First-principles data

the aqueous cleavage of the Si-N bond of Si(OH)2-NH in the ring Si(OH)2NH(SiH2NH)2 (a cluster model of silicon nitride) by F⁻ (3 further explicit waters, etchant at 1 mol/L, associative path) was studied in LC-ωPBE-D3(BJ)/SMD//B3LYP-D4 (remark: this method missed its lab check; ωB97M-V's Si-N barriers are far below those from measured etch rates), where its effective activation Gibbs energy at 25 °C (maximum rise above the lowest preceding minimum, reactants included) equals 72.5 kJ/mol and its lg(k/s⁻¹) per bond from Eyring theory at 25 °C and c(etchant) = 1 mol/L equals 0.1.
Within r2SCAN-D4/SMD//B3LYP-D4, Si–Ge bond oxidation in Si(GeH3)F2-GeH3 (SiGe cluster model) by aqueous H2O2 (extra explicit H2O: 3, etchant: 1 mol/L, reaction type: multistep oxidation) (remark: this method missed its lab check; ωB97M-V's barriers for Ge and SiGe are far above those from measured etch rates) is found to have an effective activation Gibbs energy at 25 °C (maximum rise above the lowest preceding minimum, reactants included) of 27.6 kJ/mol and a lg(k/s⁻¹) per bond from Eyring theory at 25 °C and c(etchant) = 1 mol/L of 8.0.